Formula & Case & Functional & Distance between the Rh and Cl atoms whose bond is broken in the reaction [Å] & Mayer bond order for the rhodium–chlorine bond that undergoes cleavage in the reaction & Distance between the Al and C atoms whose bond is broken in the reaction [Å] & Mayer bond order for the aluminum–carbon bond that undergoes cleavage in the reaction & r_Rh–C (bond formed during the reaction) [Å] & Mayer bond order of the Rh–C bond formed in the reaction \\
\hline
the reactant complex of the gas-phase ligand exchange RhCl(PF3)2 + Al(C2H5)3 → Rh(C2H5)(PF3)2 + Al(C2H5)2Cl & singlet & ωB97X-D3(BJ) & 2.33 & 0.82 & 2.18 & 0.45 & 2.19 & 0.65 \\